First-principles data

Calculations on tetragonal W-Mo compound WMo₂ (P4/nmm, tetragonal) (at the lattice parameters of TaMo₂) with PBEsol yield a phonon-limited basal-plane resistivity at room temperature of 6.823 uOhm cm, a phonon-limited resistivity along the c axis at room temperature of 7.460 uOhm cm, an electron-phonon coupling constant λ of 0.400 and an electron mean free path (EMFP) at room temperature of 11.61 nm. Calculations on hexagonal Mg-Rh-Pt-In compound Mg₃Rh₂PtIn₃ (P-62m, hexagonal) with r2SCAN yield a phonon-limited basal-plane resistivity at room temperature of 16.54 uOhm cm, a phonon-limited resistivity along the c axis at room temperature of 30.07 uOhm cm, an electron-phonon coupling constant λ of 0.350 and an electron mean free path (EMFP) at room temperature of 8.879 nm.